First-principles data

Formula & Space group & Functional & λep (r2SCAN, with any SOC correction) \\
\hline
SeZr2 & P63/mmc & linear response in r2SCAN & 0.31 \\